An F atom (bonded to 3 Co of the surface) of the adsorbed product of the step MoF6 → MoF5* + F* on bare (0001)-oriented cobalt surface (adsorption density 1.19 nm⁻²) was studied in r2SCAN+rVV10 (remark: the product may have lower forms), where its distance from F to the nearest surface Co atom equals 2.00 angstrom, its longest F–Co bond length to the surface equals 2.03 angstrom and its z − z(top heavy atom of the adsorbate-free surface) equals 1.5 angstrom.